- LaY2CuO6 (Pm): r²SCAN (remark: doubtful: the cell and its end members may not have kept one structure) E_mix (ref. La3CuO6 and Y3CuO6, both P2/m) 29.90 meV atom⁻¹
- La2YCuO6 (P2/m): LDA+U (remark: doubtful: it includes the strain energy of another functional's geometry) E_mix (ref. La3CuO6 and Y3CuO6, both P2/m) 38.16 meV atom⁻¹